Crystal, Symmetry, Case, Theory, Remark, Substitution energy [eV]
ordered Hf0.5Ti0.5GeSi, F222, "Mn_Ti, 1 in every 6 substituted", GGA-PBEsol, -, 1.80
BaSi6N8O, Cm, "Al substituting for Si (next to 3 N and 1 O), 1 in 12", r2SCAN+rVV10, doubtful: it includes the strain energy of another functional's geometry, 1.66
Na4Au2CSe, Amm2, "P substituting for Se, 1 in 4", GGA-PBEsol, -, 1.37
alpha-quartz silicon(IV) oxide, -, "B_Si, 1 in every 9 substituted", MACE-MPA-0+D3(BJ) (machine-learned potential), -, 3.71
yttrium dialuminide (YAl2), Fd-3m, "Sn_Al, 1 in every 16 substituted", LDA, -, 0.00
W2MoS4Se2, -, "Sb_Se (next to 2 Mo and 1 W) in a sheet, 1 in every 6 substituted", revTPSS, doubtful: it includes the strain energy of another functional's geometry, 2.11
α-titanium, -, "substitutional vanadium impurity, 1 in every 36 substituted", r²SCAN, -, 0.56
Nb2W2CN3, Pm, "Ti_W (next to 2 C and 4 N), 1 in every 6 substituted", GGA-PBEsol, -, -2.61
HfTi4N5, R-3m, "C substituting for N (site 2 of 3), 1 in 20", GGA-PBEsol, -, 1.74
SrAg2AlSb, I4mm, "Na_Sr, 1 in every 5 substituted", GGA-PBEsol, doubtful: it includes the strain energy of another functional's geometry, 2.02
wulfenite (PbMoO4), I41/a, "W substituting for Mo, 1 in 4", r²SCAN, doubtful, -0.66
ordered Ga0.5In0.5N, P3m1, "Zn_In, 1 in every 9 substituted", MACE-MPA-0 (machine-learned potential), -, -0.05